According to r2SCAN, orthorhombic Sc2InSi (Amm2) has an average volume of scandium atoms by Bader partitioning of 12.8 Å^3, an average volume of indium atoms by Bader partitioning of 30.1 Å^3 and an average volume of silicon atoms by Bader partitioning of 29.1 Å^3.
At the r2SCAN level, ScZr2Pt (Immm) shows an average volume of scandium atoms by Bader partitioning of 11.9 Å^3, an average volume of zirconium atoms by Bader partitioning of 19.5 Å^3 and an average volume of platinum atoms by Bader partitioning of 30.3 Å^3.
At the r2SCAN+U level, rhombohedral NiIrF6 (R-3) shows an average volume of nickel atoms by Bader partitioning of 8.7 Å^3, an average volume of iridium atoms by Bader partitioning of 12.0 Å^3 and an average volume of fluorine atoms by Bader partitioning of 12.7 Å^3.
At the r2SCAN+rVV10 level, hexagonal TlAs4O6I (P6/mmm) shows an average volume of thallium atoms by Bader partitioning of 28.9 Å^3, an average volume of arsenic atoms by Bader partitioning of 15.6 Å^3, an average volume of oxygen atoms by Bader partitioning of 14.6 Å^3 and an average volume of iodine atoms by Bader partitioning of 42.0 Å^3.
At the r2SCAN level, trigonal ZnPtF6 (P-31c) shows an average volume of zinc atoms by Bader partitioning of 8.4 Å^3, an average volume of platinum atoms by Bader partitioning of 12.0 Å^3 and an average volume of fluorine atoms by Bader partitioning of 12.8 Å^3.
According to r2SCAN+rVV10, triclinic C5H6Cl2HgI2N2 (P-1) has an average volume of mercury atoms by Bader partitioning of 25.4 Å^3, an average volume of carbon atoms by Bader partitioning of 8.8 Å^3, an average volume of nitrogen atoms by Bader partitioning of 11.4 Å^3, an average volume of hydrogen atoms by Bader partitioning of 6.6 Å^3, an average volume of iodine atoms by Bader partitioning of 50.6 Å^3 and an average volume of chlorine atoms by Bader partitioning of 29.5 Å^3.
At the r2SCAN+U level, monoclinic Ge2W9O27 (Cm) shows an average volume of germanium atoms by Bader partitioning of 23.1 Å^3, an average volume of tungsten atoms by Bader partitioning of 9.2 Å^3 and an average volume of oxygen atoms by Bader partitioning of 14.5 Å^3.
At the r2SCAN+rVV10 level, rhombohedral Mn2CrTiTe6 (R3) shows an average volume of manganese atoms by Bader partitioning of 12.9 Å^3, an average volume of chromium atoms by Bader partitioning of 12.6 Å^3, an average volume of titanium atoms by Bader partitioning of 11.4 Å^3 and an average volume of tellurium atoms by Bader partitioning of 35.0 Å^3.
According to r2SCAN+rVV10, monoclinic Ba3Au4As4 (C2/m) has an average volume of barium atoms by Bader partitioning of 26.2 Å^3, an average volume of gold atoms by Bader partitioning of 25.5 Å^3 and an average volume of arsenic atoms by Bader partitioning of 24.5 Å^3.
According to r2SCAN+rVV10, TiTa2Te6 (C2/m) has an average volume of titanium atoms by Bader partitioning of 10.9 Å^3, an average volume of tantalum atoms by Bader partitioning of 15.8 Å^3 and an average volume of tellurium atoms by Bader partitioning of 34.6 Å^3.
At the r2SCAN level, Sr2Rh2Al (Immm) shows an average volume of strontium atoms by Bader partitioning of 19.7 Å^3, an average volume of rhodium atoms by Bader partitioning of 31.6 Å^3 and an average volume of aluminum atoms by Bader partitioning of 12.9 Å^3.
At the r2SCAN level, cubic Rh7Te (Fm-3m) shows an average volume of rhodium atoms by Bader partitioning of 14.3 Å^3 and an average volume of tellurium atoms by Bader partitioning of 15.7 Å^3.
According to r2SCAN, La3Pd4Cu2 (C2/m) has an average volume of lanthanum atoms by Bader partitioning of 21.8 Å^3, an average volume of palladium atoms by Bader partitioning of 24.0 Å^3 and an average volume of copper atoms by Bader partitioning of 17.7 Å^3.
According to r2SCAN, orthorhombic W2Ni3Si (Amm2) has an average volume of tungsten atoms by Bader partitioning of 14.6 Å^3, an average volume of nickel atoms by Bader partitioning of 10.8 Å^3 and an average volume of silicon atoms by Bader partitioning of 10.6 Å^3.
At the r2SCAN+U+rVV10 level, triclinic C2H14Mn2N2O10P2 (P1) shows an average volume of nitrogen atoms by Bader partitioning of 13.3 Å^3, an average volume of hydrogen atoms by Bader partitioning of 3.2 Å^3, an average volume of manganese atoms by Bader partitioning of 10.2 Å^3, an average volume of carbon atoms by Bader partitioning of 7.5 Å^3, an average volume of phosphorus atoms by Bader partitioning of 2.8 Å^3 and an average volume of oxygen atoms by Bader partitioning of 15.7 Å^3.
At the r2SCAN level, orthorhombic CePu2H8 (Immm) shows an average volume of cerium atoms by Bader partitioning of 19.3 Å^3, an average volume of plutonium atoms by Bader partitioning of 19.7 Å^3 and an average volume of hydrogen atoms by Bader partitioning of 7.3 Å^3.
According to r2SCAN, monoclinic NaLiTeS3 (P21/m) has an average volume of sodium atoms by Bader partitioning of 9.3 Å^3, an average volume of lithium atoms by Bader partitioning of 3.7 Å^3, an average volume of tellurium atoms by Bader partitioning of 20.0 Å^3 and an average volume of sulfur atoms by Bader partitioning of 33.8 Å^3.
According to r2SCAN, orthorhombic SrCu2Ga (Pmmn) has an average volume of strontium atoms by Bader partitioning of 21.2 Å^3, an average volume of copper atoms by Bader partitioning of 18.9 Å^3 and an average volume of gallium atoms by Bader partitioning of 23.5 Å^3.
At the r2SCAN level, tetragonal Y2MnInC (P4/mmm) shows an average volume of yttrium atoms by Bader partitioning of 16.1 Å^3, an average volume of manganese atoms by Bader partitioning of 17.1 Å^3, an average volume of indium atoms by Bader partitioning of 35.4 Å^3 and an average volume of carbon atoms by Bader partitioning of 16.4 Å^3.
According to r2SCAN, LaCoAg (Pmma) has an average volume of lanthanum atoms by Bader partitioning of 23.3 Å^3, an average volume of cobalt atoms by Bader partitioning of 18.8 Å^3 and an average volume of silver atoms by Bader partitioning of 26.3 Å^3.
According to r2SCAN, monoclinic Na3YSc2S6 (C2/m) has an average volume of sodium atoms by Bader partitioning of 9.1 Å^3, an average volume of yttrium atoms by Bader partitioning of 14.0 Å^3, an average volume of scandium atoms by Bader partitioning of 10.2 Å^3 and an average volume of sulfur atoms by Bader partitioning of 31.6 Å^3.
At the r2SCAN level, CrGaAl (P42/mmc) shows an average volume of chromium atoms by Bader partitioning of 14.6 Å^3, an average volume of gallium atoms by Bader partitioning of 22.0 Å^3 and an average volume of aluminum atoms by Bader partitioning of 14.9 Å^3.
According to r2SCAN, tetragonal TaRh3Ga2 (P4/mmm) has an average volume of tantalum atoms by Bader partitioning of 13.9 Å^3, an average volume of rhodium atoms by Bader partitioning of 16.6 Å^3 and an average volume of gallium atoms by Bader partitioning of 10.7 Å^3.
According to r2SCAN, Sc3Ru3GaGe2 (P-62m) has an average volume of scandium atoms by Bader partitioning of 10.2 Å^3, an average volume of ruthenium atoms by Bader partitioning of 20.5 Å^3, an average volume of gallium atoms by Bader partitioning of 12.8 Å^3 and an average volume of germanium atoms by Bader partitioning of 19.9 Å^3.